Computed values

lithium nitrate [#148]; HSE06; calculated minimum direct band gap: 5.09 eV
LaHf2N4 [P21/c], no spin; r2SCAN; volumetric mass density: 9.50 g/cc; E$_{coh}$ per atom: 6.71 eV/atom
NaAcTe2 [R-3m]; r²SCAN+rVV10; E$_{compound}$ − E$_{competing}$ phases: -14 meV atom⁻¹
cobalt arsenic sulfide (CoAsS) [P2$_{1}$3]; DD-r²SCANH with spin-orbit coupling; DD-r2SCANH minimum direct gap minus fundamental gap: 0.33 eV